DFT results

CaFe$_2$Al$_3$ (P4/mmm), +1.12% shear strain between [110] and [001]
functional: PBEsol+DMFT
calculated E$_g$: 0.00 eV

HfIn (P21/m), on the lattice of NbIn
functional: HSE06 hybrid DFT
calculated E$_g$: 0.00 eV

InAl3P2As2 (Pmm2)
functional: LAK
calculated E$_g$: 2.01 eV

ordered In$_{0.75}$Ga$_{0.25}$P$_{0.25}$As$_{0.75}$ (P3m1)
functional: HSE06 hybrid DFT
calculated E$_g$: 0.52 eV

Ta$_2$NbWMo$_2$ (Cmmm)
functional: HSE12s
calculated E$_g$: 0.00 eV

GeSi$_6$C (R3m)
functional: AM05
calculated E$_g$: 0.00 eV

Rb$_2$YScSe$_4$ (P2/m), +2.4% uniaxial strain along [001], other dimensions held
functional: evGW@r2SCAN
calculated E$_g$: 3.84 eV

MgScPdCu (F-43m)
functional: HSE06 hybrid DFT
calculated E$_g$: 0.00 eV

SrCd$_2$N$_2$ (P-3m1)
functional: HSE06 hybrid DFT
calculated E$_g$: 0.47 eV

ScBrI$_2$ (C2/m), at 1.5 GPa
functional: DSH
calculated E$_g$: 3.03 eV

KAuSe$_2$ (P4/mbm)
functional: HISS
calculated E$_g$: 2.10 eV

1T-HfS$_2$ (P-3m1), +0.75% biaxial strain in the (0001) plane
functional: PBE0
calculated E$_g$: 2.75 eV
measured: unstrained HfS2 (P-3m1): band gap 2.0 eV (indirect)